Calculated properties

Compound & System & Theory & Remark & Result \\
\hline
SiF₄ adsorbed on Mo(110)-(2×1)-O with 0.5 ML O in threefold hollows & coverage 0.89 per nm², intact & r²SCAN+rVV10 & not checked against measurements; partly dissociated, with a bond stretched by over 18%; at best metastable, as a reacted form is lower in r2SCAN+rVV10 & binding energy to the surface (negative if bound) -0.44 eV \\
ZnEt2 adsorbed on bare monoclinic HfO2(-111) & coverage 0.76 per nm², intact & RPA@PBEsol//r²SCAN+rVV10 & not checked against measurements & binding energy to the surface (negative if bound) -1.20 eV \\
BCl₃ adsorbate on a hydroxylated monoclinic ZrO₂(-111) surface with a bridging OH coverage of 4.5 per nm² & coverage 0.75 per nm², intact & RPA+rSE@PBEsol//r²SCAN+rVV10 & not checked against measurements; a bond of the surface opens & binding energy to the surface (negative if bound) -2.47 eV \\
AlH(N(CH3)2)2 adsorbed on Al-terminated RuAl(100) & - & r²SCAN+rVV10//rev-vdW-DF2 & the same calculation in rev-vdW-DF2 missed its lab check & ΔE_ads (negative for stable adsorption) -3.60 eV; energy of formation from Al(s), CH₄(g), NH₃(g) and H₂(g) 0.62 eV \\
dicobalt hexacarbonyl tert-butylacetylene adsorbed on Si(100)-(2×1), with one OH and one H on each dimer, and every OH on the same side of the row & coverage 0.42 per nm², intact & RPBE-D3//r²SCAN+rVV10 & not checked against measurements & binding energy to the surface (negative if bound) -0.68 eV \\
CH₃NC(CH₃)NCH₂ adsorbate on the Al/Co-terminated CoAl(110) facet & - & rev-vdW-DF2 & this method missed its lab check & ΔE_ads (negative for stable adsorption) -3.03 eV; energy of formation from CH₄(g), NH₃(g) and H₂(g) 3.11 eV \\
(2,4-dimethylpentadienyl)(ethylcyclopentadienyl)ruthenium adsorbed on Si0.5Ge0.5(100)-(2×1), with one H on each dimer atom & coverage 0.82 per nm², intact & RPBE-D3//r²SCAN+rVV10 & not checked against measurements; one random arrangement of the alloy & binding energy to the surface (negative if bound) -0.58 eV \\
SiH3Cl adsorbed on α-cristobalite SiO2(101) with 4.9 single silanols per nm² & coverage 0.61 per nm², intact & HSE06-D3//r²SCAN+rVV10 & the same calculation in r2SCAN+rVV10 missed its lab check & binding energy to the surface (negative if bound) -0.46 eV \\